First-principles data

According to rigid-ion Morse (force field), ordered Ge0.25Si0.75O2 (P321, No. 150) (P321 chemical order, 50% hetero-pairs) has an energy relative to the P3 order of 0.051 meV/atom.